Simulation summary

## pristine TiN (100) facet, surface N atom (bonded to 5 Ti, and to C of the adsorbate; 0.3 Å above the adsorbate-free surface's top heavy atom) beside intact adsorbed CF3COOH, adsorbate coverage of 0.86 per nm²
r2SCAN ΔSCF on r2SCAN+rVV10 geometries results
remark: its lab check passed, but had no case like this; at best metastable, as a reacted form is lower
core-level N 1s binding energy (from the Fermi level, calibrated to one measured line): 397.73 eV
core-level N 1s binding-energy shift (relative to the substrate's own line): 0.51 eV
initial-state part of the N 1s shift (relative to the substrate's own line): 0.06 eV
final-state (screening) part of the N 1s shift (relative to the substrate's own line): 0.45 eV

## amorphous SiO2 with 4.1 OH per nm², N atom (in C3H9HfNO; bonded to 2 C and Hf) of the adsorbed product of the step (O)2Hf(NEtMe)2* + H2O → (O)2Hf(NEtMe)(OH)* + HNEtMe (earlier: Hf(NEtMe)4 binds at O-H and loses NEtMe as HNEtMe, then the grafted group loses NEtMe as HNEtMe to another O-H), coverage 0.69 per nm²
PBEsol ΔSCF on r2SCAN+rVV10 geometries results
remark: its lab check passed, but had no case like this; one small patch, and a learned potential made the glass; the surface is metastable, as it has a lower form; the product may have lower forms
core-level N 1s binding energy (from the vacuum level of the adsorbate-free surface, calibrated to one measured line): 403.53 eV

## (2×2)-O_fcc/Ir(111) at θ_O = 0.25, N atom (bonded to 2 C and Ta; N-C 1.45 to 1.46 Å, N-Ta 2.04 Å; one of 2 alike) of intact adsorbed Ta(NMe2)5, adsorbate coverage of 0.98 per nm²
r2SCAN ΔSCF on r2SCAN+rVV10 geometries results
remark: its lab check passed, but had no case like this; at best metastable, as a reacted form is lower; the hole is probably overscreened in this small cell
core-level N 1s binding energy (from the Fermi level, calibrated to one measured line): 397.67 eV

## aminated m-HfO2(001) (3.8 μ-NH2 nm⁻², 3.8 μ-OH nm⁻²), surface N atom (bonded to 2 H and Hf, and to Si of the adsorbate; donating an H bond to O; 0.6 Å above the adsorbate-free surface's top heavy atom) beside reacted SiMe3Cl (split into C3H9Si (on N) and Cl (on Hf)), adsorbate coverage of 0.95 per nm²
HSE06 ΔSCF on r2SCAN+rVV10 geometries results
remark: its lab check passed, but had no case like this; the surface is metastable, as it has a lower form; other products may be lower
core-level N 1s binding energy (from the vacuum level of the adsorbate-free surface, calibrated to one measured line): 403.43 eV

## bare a-InGaZnO4 surface, N atom (bonded to 3 C and In) of intact adsorbed (3-dimethylaminopropyl)dimethylindium, adsorbate coverage of 0.86 per nm²
PBEsol ΔSCF on r2SCAN+rVV10 geometries results
remark: its lab check passed, but had no case like this; one small patch, and a learned potential made the glass; partly dissociated, with a bond stretched by over 18%; at best metastable, as a reacted form is lower
core-level N 1s binding energy (from the vacuum level of the adsorbate-free surface, calibrated to one measured line): 406.71 eV

## H_fcc/Ru(0001) at θ_H = 1, N atom (in C11H24N3Zr, which has no bond to the surface; bonded to H, 2 C and Zr) of reacted ZrCp(NMe2)3 (turned into C11H24N3Zr (with H from the slab, with no bond to the surface)), adsorbate coverage of 0.99 per nm²
PBEsol ΔSCF on r2SCAN+rVV10 geometries results
remark: its lab check passed, but had no case like this; other products may be lower; the hole is probably overscreened in this small cell; a charge-transfer final state, so the main line may lie higher
core-level N 1s binding energy (from the Fermi level, calibrated to one measured line): 400.61 eV

## AlN(10-10), with one OH on each top Al and one H on each top N, surface N atom (bonded to 4 Al; 2.6 Å below the surface's top heavy atom; one of 6 alike)
PBEsol ΔSCF on r2SCAN+rVV10 geometries results
remark: its lab check passed, but had no case like this; the surface is metastable, as it has a lower form
core-level N 1s binding energy (from the vacuum level, calibrated to one measured line): 401.96 eV
core-level N 1s binding-energy shift (relative to the substrate's own line): 0.09 eV

## Hf0.5Zr0.5O2 (orthorhombic) between TiN(111) contacts, N atom (bonded to 6 Ti at 2.05 to 2.15 Å; 1.2 Å into the electrode from the electrode's outer plane that the polarization points away from) in a stack
LAK ΔSCF on r2SCAN geometries results
remark: atoms' shifts narrowly missed their lab check; one small model of the interface; the stack's own moments are left out
core-level N 1s binding energy (from the Fermi level, calibrated to one measured line): 397.47 eV
core-level N 1s binding-energy shift (relative to the mean line inside the electrode): 0.48 eV